Simulation summary

## Ti5Mg2 (C2/m)
DFT (r2SCAN) results
mean distance from the Mg site to its 12 nearest neighbours: 2.959 Å

## Sc$_{2}$Mg$_{3}$Ge (Pm)
DFT (r2SCAN) results
mean distance from the Mg site to its 12 nearest neighbours: 3.099 Å